First-principles data

Crystal	System	Functional	Remark	Bader charge of Zr (ground state) [e]	Bader charge of Zr (with the core hole, counting its charge) [e]
hydroxylated monoclinic ZrO2 (-111) facet with 4.5 μ-OH groups per nm²	surface Zr atom (bonded to 7 O; 1.6 Å below the adsorbate-free surface's top heavy atom) beside reacted HCOOH (split into CHO2 (on Zr) and H (on O)), adsorbed at a surface density of 0.75 × 10¹⁴ per cm²	r²SCAN on r²SCAN+rVV10 geometries	other products may be lower	2.66	2.72